Calculated properties

## AlB2-type niobium diboride (P6/mmm), applied [112̄0]–[0001] shear of +1.5%
SevenNet-l3i5 (machine-learned potential) results
strain energy per atom: 1.044 meV per atom
tangential stress: 2.373 GPa

## Co2 Ni5 Pt5 (C2/m)
SevenNet-0 (machine-learned potential) results
ΔE_f: -0.07 eV/atom

## B1 Pt6 Zr2 (Fm3̄m)
DFT-PBEsol results
remark: doubtful: the cell is unstable against strain in DFT
elastic stiffness coefficient c11: 275.3 GPa
elastic stiffness coefficient c12: 214.3 GPa
elastic stiffness coefficient c44: -265.9 GPa

## Ba2 Pb1 Te3 (P3̄m1), -2% (0001) biaxial strain
DFT-r2SCAN results
mean atomic volume: 40.1 Å^3/atom

## Co7 Si1 (Fm3̄m)
PBEsol+DMFT results
largest screened d-shell local moment in the paramagnetic phase: 0.731 μ_B
largest instantaneous d-shell moment m_inst: 1.628 μ_B
ratio of the quasiparticle effective mass to the band mass: 1.942

## Cd1 Hg1 Te4 Zn2 (Cm), +1% (001) biaxial strain
DFT-r2SCAN results
calculated E_g (direct): 0.728 eV

## Ca1 La4 O8 Sr1 (Amm2)
MS-PBEl results
average electron effective mass: 0.93 m_e

## H1 Lu1 O1 Se1 (P2₁/m)
DFT-PBEsol results
G_Hill: 28.88 GPa
isotropic Young's modulus in the Voigt–Reuss–Hill (VRH) scheme: 76.28 GPa
Hill-averaged Poisson ratio: 0.321
longitudinal sound velocity v_l (polycrystalline): 3.880 km/s
speed of sound (shear waves, polycrystal): 1.993 km/s

## Ir1 Ni1 Zn6 (Pmm2)
DFT-HSE06 results
mean atomic volume: 13.6 Å^3/atom

## Cd1 Se1 Sn1 Te1, 2D sheet, in-plane strain: -1%, biaxial
DFT-r2SCAN results
remark: doubtful: the smearing may have much effect on the result; without LO-TO splitting
top zone-centre optical mode: 176 cm-1

## Au3Sc3S3Te2Se (Cm)
DFT-r2SCAN results
reciprocal of the direction-averaged inverse hole effective mass: 0.555 m_e

## HfZrGa2 (I-4m2)
DFT-r2SCAN results
remark: doubtful: the cell may not be fully relaxed
mean atomic volume: 18.7 Å^3/atom